RPBE run on (010)-oriented In2IrLa surface (#63) finished: adsorption energy of O by RPBE = -1.426 eV
a fit to the RPA's screening (on r²SCAN's bands) run on theta-aluminium oxide finished: inverse range of the screening = 1.47 Å⁻¹
r²SCAN run on Au2AgPd8 (#12) finished: shear modulus = 46 GPa, Young's modulus = 126 GPa
r²SCAN run on TaNbC2 (R-3m), dilute Te solute finished: heat of solution of Te on Nb's site = 5.93 eV, heat of solution of Te on Nb's site at saturation = 6.10 eV, change of volume by one atom of Te on Nb's site = 5.4 Å³
HSE06 run on monoclinic Na3YCl6 (P21/c) finished: calculated band gap = 6.67 eV
r²SCAN run on La12Y11GaO24(O2)12 (Cm), (010) surface (remark: perhaps lowered by a distortion) finished: surface energy = 1.07 J/m2
r²SCAN run on Zr6ON5 (Cmc21) finished: volume = 12.1 Å³/atom
r²SCAN run on (310)-oriented MoTaTi surface (#12) finished: work function = 4.67 eV